DFT results

clean Si(001)-2×1 with −1.5% in-plane biaxial strain, neutral Sb atom on Si's site, 2.29 nm² surface cell by rev-vdW-DF2//r2SCAN+rVV10 (remark: r2SCAN+rVV10 missed its lab check; may include the trapping of the dopant's carrier) → segregation energy from the ninth atomic layer to the sixth atomic layer (negative if favourable) -0.12 eV
adsorbate-free Rh (111) facet, Cl atom (bonded to Ta, and to 2 Rh of the surface; one of 2 alike) of intact adsorbed TaCl5, surface coverage 1.01 nm⁻² by r2SCAN ΔSCF on r2SCAN+rVV10 geometries (remark: not checked against measurements) → core-level Cl 2p3/2 binding-energy shift (relative to Cl bonded to Ta in gaseous TaCl5, 2.32 Å from its heavy neighbour, after adding the adsorbate-free surface's work function) -1.70 eV, initial-state part of the Cl 2p3/2 shift (relative to Cl bonded to Ta in gaseous TaCl5, 2.32 Å from its heavy neighbour, after adding the adsorbate-free surface's work function) 1.01 eV, final-state (screening) part of the Cl 2p3/2 shift (relative to Cl bonded to Ta in gaseous TaCl5, 2.32 Å from its heavy neighbour, after adding the adsorbate-free surface's work function) -2.71 eV
OSiO* → SiO* + O* on the Si-terminated CoSi2(111) surface by rev-vdW-DF2 → O-Si distance in the transition state (breaking bond) 2.62 Å, magnitude of the transition state's imaginary frequency (rigid slab) 79 cm-1, net Bader charge on the adsorbate in the transition state -1.81 e, zero-point correction to the forward barrier -0.05 eV
gaseous Co2(CO)8, name: dicobalt octacarbonyl by binary-encounter-Bethe (BEB) theory on Hartree-Fock orbitals with an ωB97M-V threshold (remark: not checked against measurements; its ionization threshold is unsure; Hartree-Fock's electronic state may differ from DFT's) → electron-impact ionization rate coefficient (Maxwellian electrons, kT = 2 eV) 4.8e-16 m³/s, electron-impact ionization rate coefficient (Maxwellian electrons, kT = 3 eV) 3e-15 m³/s, electron-impact ionization rate coefficient (Maxwellian electrons, kT = 5 eV) 1.9e-14 m³/s, electron-impact ionization rate coefficient (Maxwellian electrons, kT = 10 eV) 1.2e-13 m³/s
amorphous In-Zn-O with In:Zn = 1:1, In atom (bonded to 6 O at 2.08 to 2.27 Å), quenched structure 2, no defects by LAK on r2SCAN geometries (remark: such values missed their lab check, which had only other elements; a learned potential made the glass) → quadrupole coupling C_Q of ¹¹⁵In 123 MHz
β-Si3N4 in P63/m, O on N's site, on the N site with 3 Si neighbours at a mean 1.74 Å, net spin 1 μB at charge -2 and 0 μB at charge -3, in a metastable form at charge -2 by r2SCAN (remark: it has rearranged away from the named sites; one charge is never the lowest (negative U); such barriers missed their lab check, and real ones can be far lower) → classical capture barrier from the configuration-coordinate curves (electron capture at charge -2) 0.27 eV, Marcus capture barrier (electron capture at charge -2) 0.27 eV, Marcus capture barrier (hole capture at charge -3) 1.24 eV
the reaction N2* → 2 N* on Si-terminated tetragonal MoSi2(112) precovered with 16.9 Si per nm², 1.24 nm² cell by rev-vdW-DF2 (remark: this method missed its lab check on clean surfaces' barriers; the surface itself rearranges; the layer rearranges into a lower form than its reference; the layer has a lower arrangement that the search missed; counts from the reactant's rearranged layer) → activation barrier from the adsorbed reactant 0.58 eV, reverse activation barrier from the separately adsorbed products 1.94 eV
polar orthorhombic Hf0.5Zr0.5O2 (space group 29) with cation-site La at 6.25% and compensating O vacancies on 1.56% of the O sublattice, (111) film, -2% epitaxial strain, one Hf15Zr15La2O63 SQS supercell by HSE06 on r2SCAN+rVV10 geometries (remark: not checked against measurements) → calculated band gap (counting any defect levels) 5.08 eV
R-stacked 2L-WSe2 halfway along the sliding coordinate connecting the AbA BcB and AbA CaC states, P_⊥ = 4 GPa, sites bottom → top, anions uppercase by r2SCAN+rVV10 (remark: not checked against measurements) → energy (enthalpy) relative to AbA BcB stacking 37.66 meV per unit cell, interlayer spacing between the facing atomic planes 3.014 Å
the gas-phase dissociative electron attachment e⁻ + MoHCl → MoCl + H⁻ by r2SCAN-D4//ωB97X-D3(BJ) (remark: not checked against measurements) → thermochemical threshold energy at 0 K 1.76 eV
Ge–N bond-breaking reaction of Ge(OH)3-NH2 (a cluster representing an oxidized germanium nitride surface) with F⁻ in water, 3 additional explicit water molecules, 1 M etchant, associative mechanism by r2SCAN-D4/SMD//B3LYP-D4 (remark: this method missed its lab check) → Gibbs energy barrier at 25 °C (largest rise from the reactants or any minimum reached first) 23.8 kJ/mol, log10 of the Eyring rate per bond in s⁻¹ (25 °C, 1 mol/L of etchant) 8.6
gas-phase Ga(CH3)3 + AlCl3 ligand-exchange product complex before dissociation into Ga(CH3)2Cl and Al(CH3)Cl2, singlet state by ωB97X-D3(BJ) → Al-C distance (bond that the reaction forms) 1.93 Å, Al-C Mayer bond order (bond that the reaction forms) 1.14
a-InGaZnO4 (cooling rate 3 K/ps), O atom (bonded to 1 In, 1 Ga and 2 Zn at 1.88 to 2.29 Å), quenched structure 3, no defects by LAK on r2SCAN geometries (remark: such values missed their lab check; a learned potential made the glass) → quadrupole coupling C_Q of ¹⁷O 3.57 MHz
α-cristobalite SiO2(101) surface with 4.9 single silanol groups per nm², band of the rock of CH3 bonded to Ga (3 modes per cell) at the reacting site after the step O-H* + GaMe3 → O-GaMe2* + CH4, cell area 1.6 nm² by rev-vdW-DF2 (remark: not checked against measurements; the product may have lower forms) → infrared intensity (per cell, field normal to the surface) 52 km/mol
Al(N(CH3)2)2I* dissociation to Al(N(CH3)2)I* + N(CH3)2* on the Al/Sc termination of Al3Sc(111) by harmonic transition-state theory on rev-vdW-DF2 (remark: this method missed its lab check on barriers) → log10 of the forward rate constant in s⁻¹ (200 °C) 6.7, log10 of the forward rate constant in s⁻¹ (300 °C) 7.8, log10 of the forward rate constant in s⁻¹ (400 °C) 8.6, log10 of the backward rate constant in s⁻¹ (300 °C, per site at unit coverages) 7.4, log10 of the reaction probability per collision from the gas (300 °C) 0.0
wurtzite AlN doped with 8.33% Gd on the cation sites, (0001) film, +3% biaxial strain, one Al44Gd4N48 SQS, single-domain by PBEsol (remark: not checked against measurements) → piezoelectric constant e33 2.42 C/m², piezoelectric constant e31 -0.54 C/m², piezoelectric constant e15 -0.16 C/m², piezoelectric constant e31,f of a clamped film -1.64 C/m²
*CHNH → *HCN + *H over Ru(10-11) by rev-vdW-DF2 (remark: this method missed its lab check) → activation barrier from the adsorbed reactant 1.15 eV
H_i point defect near the interface of a-HfO2 on a-InGaZnO4, 3.7 Å deep in the amorphous HfO2 measured from interface #2, number of bonds: 1 to O for charge +1 e, 2 to Hf for charge -1 e by HSE06 (remark: one site in one model; shallow levels aren't counted) → stable charge across the gap of amorphous InGaZnO4 1 e
interstitial H in amorphous In-Ga oxide (In:Ga = 1:1) by r2SCAN (remark: a learned potential made the glass; not checked against measurements; some of its traps are shallow in r2SCAN, and may ionise in a larger cell) → standard deviation over sites of the energy as a hydroxyl beside two trapped electrons less that as a hydride (charge -1) 0.35 eV
wurtzite AlN with 25% La on the cation sublattice, the La atoms occupying only every other basal plane, fully relaxed Al36La12N48 supercell by r2SCAN (remark: not checked against measurements) → lattice constant a 3.313 Å, lattice constant c 5.397 Å
Nb in Im-3m, cubic, isolated 0.67 nm thick (111) slab, 7-monolayer film, J ∥ [10-1], 300 K by r2SCAN (remark: not checked against measurements; magnetic here, unlike the bulk, perhaps spuriously; functionals differ widely on its moments) → ballistic conductance per width 4.72 G₀/nm, ballistic conductance per cross-sectional area 0.545 ×10¹⁵ S/m², ratio to the bulk's ballistic conductance per area 0.295, ratio to the bulk's conductivity (at the same constant relaxation time) 0.145, share of the ballistic conductance in the better-conducting spin channel 50 %
gas-phase reaction MgCp2 → MgCp + Cp by PBE0-D3(BJ) (remark: not checked against measurements) → bond dissociation enthalpy at 298 K 328.9 kJ/mol, reaction entropy at 298 K and 1 bar 191 J/(mol K)
monoclinic-phase (001) HfO2 on top of a-SiO2, O atom (bonded to 1 Si at 1.61 Å and 2 Hf at 2.25 to 2.31 Å; 4.6 Å from the defect's centre; 0.2 Å into the monoclinic HfO2 from the interface) at an O vacancy with 2 La in place of 2 Hf beside it (charge -1; spin moment 1 μB; 0.9 Å into the monoclinic HfO2 from the interface) in a stack by PBEsol ΔSCF on HSE06 geometries (remark: atoms' shifts narrowly missed their lab check; one small model of the interface; includes a wider rearrangement of the stack) → initial-state part of the O 1s shift (relative to the mean line inside the monoclinic HfO2 without the defect) -0.33 eV, final-state (screening) part of the O 1s shift (relative to the mean line inside the monoclinic HfO2 without the defect) 0.63 eV
interface between two C40 TaSi2(0001) slabs with 3.4 interfacial O atoms per nm², bottom-up layer sequence, 0° between close-packed rows by PBEsol (remark: the same calculation in r2SCAN missed its lab check; an idealized interface; the parted faces rebuild) → work of separation (at the weakest cut) 3.42 J/m²
otherwise H-covered Ge(001) with a (2×1) reconstruction, reaction SiH2Cl* + H* → SiH2* + HCl(g) (elimination from an adsorbed fragment; the group's Cl leaves with the other site's H) at neighbouring atoms of two dimers in one row (Ge-SiH2Cl and Ge-H), 2.56 nm² surface cell by HSE06-D3(BJ)//r2SCAN+rVV10 (remark: not checked against measurements) → reaction energy (to the separated products, at the best site found) 1.89 eV
gas-phase oxidative addition Cu(hfac) + Si2H6 → Cu(SiH3)2(hfac), hfac: hexafluoroacetylacetonate by transition-state theory with Eckart tunneling on ωB97M-V//ωB97X-D3(BJ) (remark: this method missed its lab check on rates; in ωB97M-V at 300 °C it's limited by collisions, so only an upper bound; overstated, as the saddle lies below the reactants; may be far slower at low pressure) → log10 of the reaction probability per collision (100 °C, high-pressure limit) 0.0, log10 of the reaction probability per collision (200 °C, high-pressure limit) 0.0, log10 of the reaction probability per collision (300 °C, high-pressure limit) 0.0, log10 of the reaction probability per collision (400 °C, high-pressure limit) -0.1
gas-phase dissociation Ge(SMe)4⁺ → Ge(SMe)3 + SMe⁺ by ωB97M-V//ωB97X-D3(BJ) (remark: not checked against measurements) → dissociation energy at 0 K 4.07 eV
bare (110) face of molybdenum, trimethoxy(phenyl)silane adsorbed, 1.12 nm² supercell by transition-state theory on optB88-vdW//r2SCAN+rVV10 (remark: not checked against measurements; crowded by its periodic images) → Arrhenius activation energy of molecular desorption (250 °C) 3.84 eV, log10 of the rate constant of molecular desorption in s⁻¹ (150 °C) -24.6, log10 of the rate constant of molecular desorption in s⁻¹ (250 °C) -15.9, log10 of the rate constant of molecular desorption in s⁻¹ (350 °C) -9.9, log10 of the rate constant of molecular desorption in s⁻¹ (450 °C) -5.7
α-Al2O3 in R-3c, interstitial Cu, charge 0, spin 1/2, about C1 symmetry, nucleus: O with 4 Al at 1.84 to 2.10 Å and 1 Cu at 2.35 Å, 2.1 Å from the atom with the most spin by PBEsol on HSE06 geometries (remark: this charge is never the stable one; the sign means little, as η is near 1) → quadrupole coupling eQVzz/h of ¹⁷O 2.00 MHz
non-crystalline HfO2, one H2 molecule by rev-vdW-DF2 on r2SCAN+rVV10 geometries (remark: not checked against measurements; a learned potential made the glass; for the intact gas, which may also react with the glass) → solution energy at the lowest site (from the free gas, negative if bound, median over 5 cells) 0.32 eV
bare TiN(100), ordered monolayer of the thiol C12H10S (R-SH → RS* + ½ H2, R = biphenyl-4-yl), 4.48 molecules per nm², 2 per cell by r2SCAN+rVV10 on rev-vdW-DF2 geometries (remark: not checked against measurements) → reaction energy per molecule (from the uncoated surface and the gas, negative if favourable) -1.88 eV, work function of the uncoated surface 2.78 eV
YF3(010), ligand transfer F* + SiCl2(CH3)2 → Cl* + SiFCl(CH3)2, which hands Cl to a top Y atom (originally bonded to 8 F), 1.66 nm² surface cell by transition-state theory on ωB97M-V//r2SCAN+rVV10 (remark: r2SCAN+rVV10 missed its lab check on barriers; a higher saddle may lie on the way; the saddle covers only a later part of the step) → log10 of the rate of crossing the barrier in s⁻¹ (from the gas at 1 Torr, per free site, 150 °C) 0.2, log10 of the rate of crossing the barrier in s⁻¹ (from the gas at 1 Torr, per free site, 250 °C) 0.3, log10 of the rate of crossing the barrier in s⁻¹ (from the gas at 1 Torr, per free site, 350 °C) 0.4, log10 of the rate constant of crossing the barrier in s⁻¹ (from the adsorbed state, 150 °C) 5.3, log10 of the rate constant of crossing the barrier in s⁻¹ (from the adsorbed state, 250 °C) 6.6, log10 of the rate constant of crossing the barrier in s⁻¹ (from the adsorbed state, 350 °C) 7.5